Calculated properties

γ′-TaCo3 was studied in PBE, where its C44 equals 174.6 GPa, its Poisson's ratio (Voigt–Reuss–Hill average) equals 0.265, its polycrystalline longitudinal sound velocity equals 5.904 km s⁻¹, its transverse elastic wave velocity in the polycrystal equals 3.339 km s⁻¹ and its Debye characteristic temperature from elastic data equals 483.1 K.
Within MACE-MPA-0 (machine-learned potential), V3Te4 (P63/m, hexagonal) (remark: doubtful: it relaxed to a cell whose proportions differ from the given one's by over 8%) is found to have a C44 of 33.90 GPa, a Poisson's ratio (Voigt–Reuss–Hill average) of 0.196, a polycrystalline longitudinal sound velocity of 3.114 km s⁻¹, a transverse elastic wave velocity in the polycrystal of 1.915 km s⁻¹ and a Debye characteristic temperature from elastic data of 213.8 K.
CuGaO2 (P3m1) was studied in MACE-MPA-0 (machine-learned potential), where its C44 equals 8.69 GPa.
Hg2ZnSTe2 (P3m1) was studied in r2SCAN+D3(BJ), where its C44 equals 13.48 GPa, its Poisson's ratio (Voigt–Reuss–Hill average) equals 0.381, its polycrystalline longitudinal sound velocity equals 3.002 km s⁻¹, its transverse elastic wave velocity in the polycrystal equals 1.317 km s⁻¹ and its Debye characteristic temperature from elastic data equals 143.4 K.
Within MACE-MPA-0 (machine-learned potential), ScGa2AlO6 (R3, rhombohedral) is found to have a C44 of 75.08 GPa, a Poisson's ratio (Voigt–Reuss–Hill average) of 0.301, a polycrystalline longitudinal sound velocity of 7.684 km s⁻¹, a transverse elastic wave velocity in the polycrystal of 4.097 km s⁻¹ and a Debye characteristic temperature from elastic data of 630.0 K.
Within PET-OMat-S (machine-learned potential), Hf2ZrTi2N5 (R3m) is found to have a C44 of 166.7 GPa, a Poisson's ratio (Voigt–Reuss–Hill average) of 0.259, a polycrystalline longitudinal sound velocity of 6.911 km s⁻¹, a transverse elastic wave velocity in the polycrystal of 3.941 km s⁻¹ and a Debye characteristic temperature from elastic data of 587.1 K.
ScGaP2 (R-3m) was studied in PET-MAD-S 1.6 (machine-learned potential), where its C44 equals 17.09 GPa, its Poisson's ratio (Voigt–Reuss–Hill average) equals 0.379, its polycrystalline longitudinal sound velocity equals 5.798 km s⁻¹, its transverse elastic wave velocity in the polycrystal equals 2.564 km s⁻¹ and its Debye characteristic temperature from elastic data equals 328.9 K.
Within PET-OMat-S (machine-learned potential), MoSi2-type Zr2Pd (I4/mmm, tetragonal) is found to have a C44 of 53.01 GPa, a Poisson's ratio (Voigt–Reuss–Hill average) of 0.342, a polycrystalline longitudinal sound velocity of 4.657 km s⁻¹, a transverse elastic wave velocity in the polycrystal of 2.285 km s⁻¹ and a Debye characteristic temperature from elastic data of 280.8 K.